Computed values

the gas-phase abstraction Zn(C2H5)2 + OH → Zn(C2H4)(C2H5) + H2O
functional: PBE0-D3(BJ)//ωB97X-D3(BJ)
heat of reaction ΔH at 298 K: -103.2 kJ mol⁻¹

gas-phase reaction YCl2(SH) → YCl2 + SH
functional: r2SCAN-D4//PBE0-D3(BJ)
remark: not checked against measurements
BDE_298: 389.0 kJ mol⁻¹

a-Si3N4 with 4.3 NH2/nm² and 4.3 NH/nm², reaction RuO4 → RuO4* (in which the surface's Si-N bond parts) at a full inhibitor layer of hexafluoroacetylacetone (enol) (bound by Hhfac + NH2* → C5HO2F6* + NH3; 1.7 per nm²), cell footprint 1.16 nm², gas pressure set to 10 Pa
functional: transition-state theory on optB88-vdW//r2SCAN+rVV10
remark: not checked against measurements; a structure isn't fully relaxed; from a constrained structure, not a true saddle; its edge-sharing tetrahedra may be unusually reactive; one patch of a glass that a learned potential made; the final products' energy is unknown; the slab has a lower form; with estimated vibrations
common logarithm of the net per-site reaction rate in s⁻¹ at 150 °C, competition from other reactions ignored: -31.4
common logarithm of the net per-site reaction rate in s⁻¹ at 250 °C, competition from other reactions ignored: -25.3
common logarithm of the net per-site reaction rate in s⁻¹ at 350 °C, competition from other reactions ignored: -21.0

amorphous SiO2 of ordinary density, built by bond switching, one CH4 molecule, at one cell's bottleneck, in a ring of 7 Si and 7 O atoms, centred 2.23 Å from the nearest atom of the undisturbed glass, closest contact H to O 1.95 Å, at the transition state
functional: r2SCAN+rVV10
remark: the glass is a bond-switching model
highest harmonic vibrational wavenumber of the guest in the rigid glass: 3400 1/cm
2nd highest harmonic normal-mode frequency of the gas species with the glass network fixed: 3290 1/cm
rigid-host harmonic frequency ω of guest mode 3 (in descending order of frequency): 3210 1/cm
4th largest harmonic wavenumber of the guest species with the host immobilized: 3100 1/cm
5th largest harmonic wavenumber of the guest species with the host immobilized: 1620 1/cm
6th largest harmonic wavenumber of the guest species with the host immobilized: 1560 1/cm

gaseous OsMe3, name: trimethylosmium
functional: ωB97M-V without VV10//ωB97X-D3(BJ)
dipole moment: 0.56 D

orthorhombic Pbca (antipolar) HfO2 doped with W at a 12.5% cation-site fraction, charge balanced by cation vacancies at a 6.25% cation-site fraction, zero pressure, one Hf26W4O64 SQS
functional: LDA
remark: not checked against measurements
shortest edge length of the pseudo-cubic unit cell: 4.915 Å
b_pc (a_pc ≤ b_pc ≤ c_pc): 4.996 Å
largest pseudocubic lattice parameter: 5.155 Å

m-HfO2, pair made of a substitutional Ti impurity at the Hf site and an O vacancy, charge 0, spin 1, on the O site with 3 Hf at a mean 2.08 Å, about C1 symmetry, nucleus: Hf with 7 O at 2.05 to 2.25 Å, 6.19 Å from the atom with the most spin
functional: DD-PBE0 on HSE06 geometries
spin density integrated over the atom's Voronoi cell: 0.003 electrons

single Ir adatom on suspended graphene with one C vacancy, biaxially stretched by 2%
functional: RPBE on r2SCAN+rVV10 geometries
remark: not checked against measurements; the saddle is unconfirmed; leaving the opening costs more
through-plane migration barrier across the sheet from the landing site: 2.91 eV

otherwise H-passivated Si(001)-2×1 surface with rebonded SB steps, reaction AsH2C(CH3)3(g) → AsHC(CH3)3* + H* (dissociative adsorption) at the two atoms of the upper terrace's last dimer (bare Si and bare Si), in-plane supercell area 4.73 nm²
functional: HSE06-D3(BJ)//r2SCAN+rVV10 with a ωB97M-V cluster correction
remark: not checked against measurements
binding energy before reaction (negative if bound): -1.31 eV
reaction energy ΔE, separated reactants → product: -2.73 eV

the reaction cyclo[CH(SiI3)CHCHCHCH]* → (Cp)* + SiI3* on Ni/Si-terminated NiSi(111)
functional: rev-vdW-DF2
remark: not checked against measurements
ΔE_rxn (species adsorbed separately): -1.14 eV

amorphous In-Ga-Zn oxide (In:Ga:Zn = 1:3:6), O atom (bonded to 2 Ga and 1 Zn; to 2 Ga and 2 Zn without the defect; 2.81 Å from the defect) at an O vacancy holding two H (charge +2; as one H on metal and a hydroxyl; the missing O was bonded to 1 In, 1 Ga and 1 Zn; nearest metals Ga at 2.1 Å, Zn at 2.5 Å, In at 2.7 Å, Zn at 3.3 Å and Ga at 3.5 Å)
functional: r2SCAN
remark: not checked against measurements; a learned potential made the glass; without the cell's charged background, about 0.2 eV higher per unit of positive charge; with the core hole its sign may differ
initial-state chemical shift of the O 1s binding energy from its mean in the defect-free film: 0.13 eV
O 1s binding energy shift without final-state effects, relative to the same atom in the absence of the defect: -0.33 eV

first transition state in the aqueous cleavage of the In-N bond of [In(OH)3-NH2]⁻ (a cluster model of InN in an alkali) by H2O2 (keeping its O-O bond), 3 further explicit waters, etchant at 1 mol/L, a path on which the metal first binds the new group; at this point: In-O forms and 2 H transfers
functional: B3LYP-D4/C-PCM
In–N_LG distance (LG: leaving group): 2.277 Å
imag. freq. (abs. value): 340 1/cm
In···O distance for the bond being formed: 2.582 Å
∠(incoming group···central atom–leaving group): 77 deg

Cl-covered Si0.75Ge0.25(001)-2×1, strained to the lattice of Si (−1.0%), reaction H2(g) + Cl* → H* + HCl(g) (exchange with a surface group; the two bonds swap partners) at a surface Si atom, 2.36 nm² cell
functional: ωB97M-V//r2SCAN+rVV10
remark: not checked against measurements; one random arrangement of the alloy
binding energy before reaction (negative if bound): -0.04 eV
reaction energy from separated reactants to separated products: 0.72 eV
reaction energy excluding product desorption (separated reactants to adsorbed products): 0.55 eV
energy needed to release the adsorbed product into the gas phase: 0.17 eV

4H-SiC in P63mc, Se on C's site, 4H polytype, hexagonal (h) C site, charge +2, no free-carrier scattering, 1e20 defects/cm³, 300 K, relaxation-time approximation
functional: r2SCAN + T-matrix and Boltzmann transport
remark: this method missed its lab check on dopants that give free carriers; the defect's scattering is probably a little low
vibrational frequency below which modes carry 50% of the phonon heat flux: 2.6 THz
phonon mean free path Λ corresponding to a normalized cumulative thermal conductivity of 50%: 1600 nm

CH3NC(CH3)NC(ads) on Ir(111)
functional: RPBE//rev-vdW-DF2
remark: the same calculation in rev-vdW-DF2 missed its lab check
E_form (ref. CH4(g), NH3(g), H2(g)): 5.77 eV

amorphous InGaZnO4 of low density (5.24 g/cm³), O atom (bonded to 1 In, 1 Ga and 2 Zn; 3.61 Å from the defect) at interstitial H (charge -1; as a hydroxyl; nearest metals Ga at 2.5 Å, Ga at 2.7 Å, In at 2.7 Å, Ga at 3.3 Å and Zn at 3.3 Å)
functional: r2SCAN
remark: such values missed their lab check; a learned potential made the glass; metals trap two of the electrons, and in HSE06 such forms are almost never as stable as charge +1; includes a lasting rearrangement of the glass
¹⁷O C_Q: 2.43 MHz
asymmetry parameter η of the electric field gradient tensor: 0.54